With revPBE0, we obtain for RhLi3O4 in Cmmm a mean atomic volume of 9.0 A^3/atom.
Calculations on AgCu2Y3 in P4/mmm with HSE06 yield a mean atomic volume of 22.3 A^3/atom.
With r²SCAN, we obtain for InAgC4P2N2 in Cmm2 a mean atomic volume of 30.4 A^3/atom.
Calculations on Zn3MgSe4 in P-43m with r²SCAN yield a mean atomic volume of 23.6 A^3/atom.
With r²SCAN, we obtain for MgCd2Zn2S5 in Imm2 (+1% biaxial strain in the (001) plane) a mean atomic volume of 22.5 A^3/atom.
With PBEsol, we obtain for Pb3PtBa in I4mm a mean atomic volume of 29.2 A^3/atom.
Calculations on W3SnS7Se in P3m1 with LDA yield a mean atomic volume of 18.4 A^3/atom.
With SevenNet-l3i5 (machine-learned potential), we obtain for RbCrS2 in R3m (+2% biaxial strain in the (10-10) plane) a mean atomic volume of 22.5 A^3/atom.
With HSE06, we obtain for Co2SbAsTe2 in P21 a mean atomic volume of 18.9 A^3/atom.
With HSE12+SOC, we obtain for TaSi2C3 in P63mc a mean atomic volume of 11.5 A^3/atom.
Calculations on Ag2CuC3N3S3 in Cm with r²SCAN yield a mean atomic volume of 20.5 A^3/atom.
Calculations on TaNaN2 in R-3m (pressure: 7.5 GPa) with PBEsol yield a mean atomic volume of 11.2 A^3/atom.
With HSE06, we obtain for AgMoFr2I6 in Fm-3m a mean atomic volume of 41.1 A^3/atom.
With LAK, we obtain for HfSnO3 in R3m ((0001) in-plane biaxial strain of -1.5%) a mean atomic volume of 14.4 A^3/atom.
With PET-MAD-S 1.6 (machine-learned potential), we obtain for Sn2GeSi2 in R-3m a mean atomic volume of 26.2 A^3/atom.
With PBEsol, we obtain for Na2AsInTe4 in P2/m a mean atomic volume of 28.7 A^3/atom.